Within a mean-field microkinetic model on r2SCAN+rVV10//rev-vdW-DF2 (worse than guessing on published processes), thermal MoI₄/SiHCl₃/H₂ ALD of MoSi₂ on tetragonal MoSi₂(110) with Mo/Si termination (doses: 10 Pa for 2 s then 100 Pa for 10 s then 100 Pa for 10 s, with 5 s purges) (remark: this model missed its lab check; growth from the precursor alone may be false; some by-products' volatility is assumed; self-limited growth) is found to have a net Mo deposition per ALD cycle at 300 °C of 0.59 atoms/nm², a net Si deposition per ALD cycle at 300 °C of 1.2 atoms/nm², a net Mo deposition per ALD cycle at 400 °C of 2.5 atoms/nm² and a net Si deposition per ALD cycle at 400 °C of 5.1 atoms/nm².
Mo thermal ALD on Mo(321) (precursor: Mo(allyl)Cp(CO)2, reactant: N₂H₄) (doses: 10 Pa for 2 s then 100 Pa for 10 s, with 5 s purges) was studied in a mean-field microkinetic model on optB88-vdW//rev-vdW-DF2 (worse than guessing on published processes) (remark: this model missed its lab check; every site acts as a step edge in the model; the precursor already loosens a ligand as it lands; the model has no sink for the precursor's carbon, so any that stays limits growth; saturation is unsure, as dense layers rebuild the surface; self-limited growth, with solid C favoured), where its net Mo deposition per ALD cycle at 400 °C equals 0.36 atoms/nm².